Calculated properties

AlN(0001), with NH2 on three in four of the top Al atoms and NH3 on the rest, carrying the product of N-H* + Mo(NtBu)2(NMe2)2 → N-Mo(NtBu)2(NMe2)* + HNMe2, H2 adsorbed, 1.00 nm² supercell, gas pressure 10 Pa by transition-state theory on rev-vdW-DF2//r²SCAN+rVV10 (remark: not checked against measurements; the polar slab has an unscreened field; the precursor's own reaction is doubtful) → log10 of the equilibrium fractional coverage by the intact molecule, ignoring reactions (250 °C) -6.5
W (110), bare, HfI4 adsorbed on a full inhibitor layer of pyridine (bound by pyridine → C5H4N* + ½ H2; 4.7 per nm²), less one molecule per cell,, 1.48 nm² supercell, gas pressure 10 Pa by transition-state theory on optB88-vdW//r²SCAN+rVV10 (remark: not checked against measurements; it binds more strongly between the inhibitors; with estimated vibrations) → log10 of the equilibrium fractional coverage by the intact molecule, ignoring reactions (250 °C) -5.3
amorphous Si3N4 with 4.3×10¹⁴ cm⁻² NH2 and 4.3×10¹⁴ cm⁻² NH, (1-ethyl-1,4-cyclohexadiene)(ethylbenzene)ruthenium adsorbed, 1.16 nm² supercell, gas pressure 10 Pa by transition-state theory on r²SCAN+rVV10 (remark: not checked against measurements; crowded by its periodic images; one patch of a glass that a learned potential made; the slab has a lower form) → log10 of the equilibrium fractional coverage by the intact molecule, ignoring reactions (250 °C) -5.4
amorphous Al2O3 with 7.2 OH per nm², trimethylaluminium adsorbed, 1.11 nm² cell, gas at 10 Pa by transition-state theory on optB88-vdW//r²SCAN+rVV10 (remark: not checked against measurements; includes a surface proton's move; one patch of a glass that a learned potential made; the slab has a lower form) → log10 of the equilibrium fractional coverage by the intact molecule, ignoring reactions (250 °C) 0.0
Cu (111), bare, TaCl5 adsorbed on a full inhibitor layer of butanethiol (bound by BuSH → C4H9S* + ½ H2; 6.1 per nm²), 1.48 nm² supercell, gas pressure 10 Pa by transition-state theory on rev-vdW-DF2//r²SCAN+rVV10 (remark: not checked against measurements; with estimated vibrations) → log10 of the equilibrium fractional coverage by the intact molecule, ignoring reactions (400 °C) -10.2
Co (0001), bare, HfCl4 adsorbed on a full inhibitor layer of acetic acid (bound by AcOH → C2H3O2* + ½ H2; 6.8 per nm²), 1.47 nm² supercell, gas pressure 10 Pa by transition-state theory on optB88-vdW//r²SCAN+rVV10 (remark: not checked against measurements; with estimated vibrations) → log10 of the equilibrium fractional coverage by the intact molecule, ignoring reactions (250 °C) -9.1
a-SiO2 (4.1 OH/nm²), isopropoxodimethylaluminium adsorbed on a full inhibitor layer of bis(dimethylamino)dimethylsilane (bound by SiMe2(NMe2)2 + H* → SiC4H12N* + C2H7N; 2.1 per nm²), 1.45 nm² supercell, gas pressure 10 Pa by transition-state theory on HSE06-D3(BJ)//r²SCAN+rVV10 (remark: not checked against measurements; one patch of a glass that a learned potential made; the slab has a lower form; with estimated vibrations) → log10 of the equilibrium fractional coverage by the intact molecule, ignoring reactions (250 °C) -4.0
Ru (0001), bare, tetrakis(dimethylamido)titanium adsorbed on a full inhibitor layer of acetylacetone (enol) (bound by Hacac → C5H7O2* + ½ H2; 2.5 per nm²), less one molecule per cell,, 1.57 nm² supercell, gas pressure 10 Pa by transition-state theory on r²SCAN+rVV10 (remark: not checked against measurements; with estimated vibrations) → log10 of the equilibrium fractional coverage by the intact molecule, ignoring reactions (250 °C) -6.2
a-HfO2 (6.7 OH/nm²), HfI4 adsorbed on a full inhibitor layer of butylphosphonic acid (bound by BuPO3H2 + OH* → PC4H10O3* + H2O; 3.3 per nm²), 1.19 nm² supercell, gas pressure 10 Pa by transition-state theory on ωB97M-V//r²SCAN+rVV10 (remark: not checked against measurements; one patch of a glass that a learned potential made; with estimated vibrations) → log10 of the equilibrium fractional coverage by the intact molecule, ignoring reactions (250 °C) -7.8
hydroxylated monoclinic ZrO2(-111), with 4.5 bridging OH per nm², bis(ethylcyclopentadienyl)ruthenium adsorbed on a full inhibitor layer of bis(dimethylamino)dimethylsilane (bound by SiMe2(NMe2)2 + H* → SiC4H12N* + C2H7N; 2.3 per nm²), 1.33 nm² cell, gas at 10 Pa by transition-state theory on optB88-vdW//r²SCAN+rVV10 (remark: not checked against measurements; the reference layer relaxed to a lower form; with estimated vibrations) → log10 of the equilibrium fractional coverage by the intact molecule, ignoring reactions (250 °C) -7.6
silicon (100) surface, 2×1 dimer reconstruction, with one hydrogen atom on each dimer atom, MoOF4 adsorbed, 1.18 nm² supercell, gas pressure 10 Pa by transition-state theory on optB88-vdW//r²SCAN+rVV10 (remark: not checked against measurements; an electron probably moves on adsorption) → log10 of the equilibrium fractional coverage by the intact molecule, ignoring reactions (250 °C) -7.7
Mo (110), bare, tetrakis(dimethylamido)hafnium adsorbed, 1.12 nm² supercell, gas pressure 10 Pa by transition-state theory on rev-vdW-DF2//r²SCAN+rVV10 (remark: this method missed its lab check on desorption) → log10 of the equilibrium fractional coverage by the intact molecule, ignoring reactions (250 °C) 0.0
a-TiO2 (4.1 OH/nm²), MoO2Cl2 adsorbed on a full inhibitor layer of butanethiol (bound by BuSH + OH* → C4H9S* + H2O; 2.7 per nm²), 1.46 nm² supercell, gas pressure 10 Pa by transition-state theory on rev-vdW-DF2//r²SCAN+rVV10 (remark: not checked against measurements; one patch of a glass that a learned potential made; with estimated vibrations) → log10 of the equilibrium fractional coverage by the intact molecule, ignoring reactions (400 °C) -5.5
W native oxide, modeled as a-WO3 with 4.1 OH/nm², bis(cyclopentadienyl)ruthenium adsorbed, 1.46 nm² supercell, gas pressure 10 Pa by transition-state theory on optB88-vdW//r²SCAN+rVV10 (remark: not checked against measurements; one patch of a glass that a learned potential made) → log10 of the equilibrium fractional coverage by the intact molecule, ignoring reactions (250 °C) -3.1
bare (100) face of TiN, TiCl4 adsorbed on a full inhibitor layer of acetic acid (bound by AcOH → C2H3O2* + ½ H2; 5.6 per nm²), less one molecule per cell,, 1.78 nm² supercell, gas pressure 10 Pa by transition-state theory on rev-vdW-DF2//r²SCAN+rVV10 (remark: not checked against measurements; with estimated vibrations) → log10 of the equilibrium fractional coverage by the intact molecule, ignoring reactions (250 °C) -1.4